DFT results

| formula | space group | system | method | density of states within about 0.2 eV of the Fermi level [states/eV per atom] |
|---|---|---|---|---|
| ordered IrGa₀.₂Al₀.₈ | P4/mmm, no. 123 | fixed Co₅GaAl₄ cell | DFT-LDA | 0.224 |